Computed values

HfZrO4 in Pc, Mg on Hf's site next to Sr on Hf's site, polar orthorhombic phase, Hf and Zr in alternate (001) planes, charge -1, spin 1/2, about C1 symmetry, nucleus: O with 1 O at 1.33 Å, 1 Mg at 2.04 Å, 1 Sr at 2.42 Å and 1 Zr at 2.50 Å, 1.33 Å from the atom with the most spin | HSE06 (remark: this charge is never the stable one) | principal component of A(¹⁷O) with the smallest absolute value: 38.1 MHz | principal component of A(¹⁷O) with the second-largest magnitude: 40.9 MHz | largest-magnitude principal value of the ¹⁷O hyperfine tensor: -205 MHz | core-polarisation term of the isotropic ¹⁷O HFCC: 67.0 MHz
monoclinic HfO2, lanthanum–yttrium defect pair (La_Hf–Y_Hf), charge -1, spin 1/2, about C1 symmetry, nucleus: O with 1 O at 2.13 Å, 3 Hf at 2.20 to 2.21 Å and 1 Y at 2.46 Å, 2.13 Å from the atom with the most spin | HSE06 (remark: this charge is never the stable one) | principal component of A(¹⁷O) with the smallest absolute value: -5.76 MHz | principal component of A(¹⁷O) with the second-largest magnitude: -6.03 MHz | largest-magnitude principal value of the ¹⁷O hyperfine tensor: -195 MHz | core-polarisation term of the isotropic ¹⁷O HFCC: 54.0 MHz